Simulation summary

B2Be3Si (Pnma)
functional: r²SCAN
bulk modulus: 160 GPa

Cu2Sb-type AlGeMn (P4/nmm)
functional: r²SCAN
bulk modulus: 110 GPa

antifluorite GeMg2 (Fm-3m)
functional: r²SCAN
bulk modulus: 56 GPa
expt.: bulk modulus = 54.6 GPa (Voigt average from measured stiffnesses)

O3SrZn2 (Immm)
functional: r²SCAN
bulk modulus: 134 GPa

RbFe4Sb12 (Im-3)
functional: r²SCAN
bulk modulus: 64 GPa

calcium ferrite-type Al2CaO4
functional: r²SCAN
bulk modulus: 205 GPa

O5TaW (Pba2)
functional: r²SCAN+U
bulk modulus: 197 GPa

Ga2S7V4 (C2/m)
functional: r²SCAN
bulk modulus: 37 GPa

MnNiZr (Amm2)
functional: r²SCAN
bulk modulus: 126 GPa

Co3(AsO4)2 (R-3m)
functional: r²SCAN+U
bulk modulus: 152 GPa

NaBaInTeO6 (P-6c2)
functional: r²SCAN
bulk modulus: 105 GPa

Mn8Ti5 (Cm)
functional: r²SCAN
bulk modulus: 72 GPa

Pd5Se (C2/m)
functional: r²SCAN
bulk modulus: 157 GPa

HfOsB2 (Pnma)
functional: r²SCAN
bulk modulus: 268 GPa

Te2O4I (P-1)
functional: r²SCAN+rVV10
bulk modulus: 14 GPa

LiBe4P3 (I4mm)
functional: r²SCAN
bulk modulus: 55 GPa

As2MgO8Sn (C2/m)
functional: r²SCAN
bulk modulus: 78 GPa

OsSb4Tc (P2/m)
functional: r²SCAN
bulk modulus: 125 GPa

BiIrO6PtRh (C2)
functional: r²SCAN
bulk modulus: 116 GPa

Rb3Cr2Se4 (C2/c)
functional: r²SCAN+rVV10
bulk modulus: 24 GPa

MgCO3·5H2O (P-1)
functional: r²SCAN+rVV10
bulk modulus: 26 GPa

full-Heusler Co2MnSi
functional: r²SCAN
bulk modulus: 238 GPa

GeLa2Pd3 (R-3m)
functional: r²SCAN
bulk modulus: 108 GPa

Pa2AsS (R-3m)
functional: r²SCAN
bulk modulus: 132 GPa